{"formula": "HfO2", "sg": "Pca21", "case": "Ti on Hf's site next to interstitial H, charge -2, spin 1/2, about C1 symmetry, nucleus: Ti with 7 O at 2.08 to 2.47 Å, part of the defect and with the most spin", "xc": "HSE06", "remark": "transition-metal guests' couplings missed their lab check; the electron may be partly the host's own; the orbital term is left out, and may be large", "⁴⁷Ti anisotropic hyperfine coupling b (A∥ = a + 2b) [MHz]": 16.8}
{"formula": "tetragonal STO", "sg": "I4/mcm, No. 140", "case": "Mo at the Ti position, charge 0, spin 1, about C4h symmetry, nucleus: Ti with 6 O at 1.88 to 1.99 Å, 3.9 Å from the atom with the most spin, mean of 2 alike", "xc": "HSE06", "remark": "hardly checked against measurements for such a metal; some of the distortion may be the host's own; the orbital term is left out, and may be large", "⁴⁷Ti anisotropic hyperfine coupling b (A∥ = a + 2b) [MHz]": -0.25}